Simulation summary

Crystal  Case  Functional  Remark  Result
the gas-phase reaction V(CF3)Cl3 → VCl3 + CF3  -  a collision-limit estimate on CCSD(T)//PBE0-D3(BJ)  not checked against measurements; the program warned about an electronic state  log10 of an upper bound on the high-pressure rate constant in s⁻¹ (200 °C) 0.9; log10 of an upper bound on the high-pressure rate constant in s⁻¹ (300 °C) 4.1; log10 of an upper bound on the high-pressure rate constant in s⁻¹ (400 °C) 6.3
gas-phase reaction Pt(Me-amd)2 → Pt(Me-amd) + Me-amd  Me-amd: N,N'-dimethylacetamidinato  a collision-limit estimate on CCSD(T)//PBE0-D3(BJ)  not checked against measurements; the program warned about an electronic state  log10 of an upper bound on the high-pressure rate constant in s⁻¹ (200 °C) -30.7; log10 of an upper bound on the high-pressure rate constant in s⁻¹ (300 °C) -21.6; log10 of an upper bound on the high-pressure rate constant in s⁻¹ (400 °C) -15.1
gas-phase reaction Ga(Me-amd)3 → Ga(Me-amd)2 + Me-amd  Me-amd: N,N'-dimethylacetamidinato  a collision-limit estimate on PBE0-D3(BJ)  not checked against measurements  log10 of an upper bound on the high-pressure rate constant in s⁻¹ (200 °C) -17.0; log10 of an upper bound on the high-pressure rate constant in s⁻¹ (300 °C) -10.3; log10 of an upper bound on the high-pressure rate constant in s⁻¹ (400 °C) -5.6
gas-phase reaction Hf(SiH3)4 → Hf(SiH3)3 + SiH3  -  a collision-limit estimate on CCSD(T)//PBE0-D3(BJ)  not checked against measurements  log10 of an upper bound on the high-pressure rate constant in s⁻¹ (400 °C) -1.2
gas-phase reaction InF3(py) → InF3 + pyridine  py: pyridine  a collision-limit estimate on r2SCAN-D4//PBE0-D3(BJ)  not checked against measurements  log10 of an upper bound on the high-pressure rate constant in s⁻¹ (200 °C) 0.7; log10 of an upper bound on the high-pressure rate constant in s⁻¹ (300 °C) 3.7; log10 of an upper bound on the high-pressure rate constant in s⁻¹ (400 °C) 5.8
gas-phase reaction MoCl4(NCMe)2 → MoCl3(NCMe)2 + Cl  NCMe: acetonitrile  a collision-limit estimate on CCSD(T)//PBE0-D3(BJ)  not checked against measurements; a ground state's spin is unsure  log10 of an upper bound on the high-pressure rate constant in s⁻¹ (200 °C) -12.4; log10 of an upper bound on the high-pressure rate constant in s⁻¹ (300 °C) -7.2; log10 of an upper bound on the high-pressure rate constant in s⁻¹ (400 °C) -3.6
gas-phase reaction Cr(CO)5(NH3) → Cr(CO)5 + NH3  -  a collision-limit estimate on ωB97M-V//PBE0-D3(BJ)  not checked against measurements  log10 of an upper bound on the high-pressure rate constant in s⁻¹ (200 °C) 4.9; log10 of an upper bound on the high-pressure rate constant in s⁻¹ (300 °C) 7.1; log10 of an upper bound on the high-pressure rate constant in s⁻¹ (400 °C) 8.6
gas-phase reaction La(Me-amd)3 → La(Me-amd)2 + Me-amd  Me-amd: N,N'-dimethylacetamidinato  a collision-limit estimate on r2SCAN-D4//PBE0-D3(BJ)  not checked against measurements  log10 of an upper bound on the high-pressure rate constant in s⁻¹ (200 °C) -26.7; log10 of an upper bound on the high-pressure rate constant in s⁻¹ (300 °C) -18.5; log10 of an upper bound on the high-pressure rate constant in s⁻¹ (400 °C) -12.8
gas-phase reaction [InMe2Cl]2 → 2 InMe2Cl  -  a collision-limit estimate on CCSD(T)//PBE0-D3(BJ)  not checked against measurements  log10 of an upper bound on the high-pressure rate constant in s⁻¹ (200 °C) 3.8; log10 of an upper bound on the high-pressure rate constant in s⁻¹ (300 °C) 6.4; log10 of an upper bound on the high-pressure rate constant in s⁻¹ (400 °C) 8.3
gas-phase reaction IrCl3 → IrCl2 + Cl  -  a collision-limit estimate on CCSD(T)//PBE0-D3(BJ)  not checked against measurements; spin-orbit coupling is treated only roughly; the program warned about an electronic state  log10 of an upper bound on the high-pressure rate constant in s⁻¹ (200 °C) -10.2; log10 of an upper bound on the high-pressure rate constant in s⁻¹ (300 °C) -5.8; log10 of an upper bound on the high-pressure rate constant in s⁻¹ (400 °C) -2.7
gas-phase reaction Mg(Me-amd)2 → Mg(Me-amd) + Me-amd  Me-amd: N,N'-dimethylacetamidinato  a collision-limit estimate on PBE0-D3(BJ)  not checked against measurements  log10 of an upper bound on the high-pressure rate constant in s⁻¹ (200 °C) -24.6; log10 of an upper bound on the high-pressure rate constant in s⁻¹ (300 °C) -16.7; log10 of an upper bound on the high-pressure rate constant in s⁻¹ (400 °C) -11.1
gas-phase reaction Ta(NMe2)5 → Ta(NMe2)4 + NMe2  -  a collision-limit estimate on ωB97M(2)//PBE0-D3(BJ)  not checked against measurements  log10 of an upper bound on the high-pressure rate constant in s⁻¹ (400 °C) -2.3